Computed values

Calculations on Ag₂CuAsS₄ (I4̄2m) (temperature: 300) with Boltzmann equation in the hybrid HSE06 yield an average κL at room temperature (HSE06, BTE) of 0.77 W/(m K), a phonon thermal conductivity κph in the direction where it is lowest, from the Boltzmann equation with HSE06 at room temperature of 0.70 W/(m K), a κL,max/κL,min at room temperature (HSE06, BTE) of 1.16, an average phonon broadening relative to mode frequency at room temperature from the BTE with the HSE06 hybrid functional of 7.30 % and a fractional contribution of the wave-like channel to κph at room temperature (BTE, HSE06 force constants) of 20.00 %.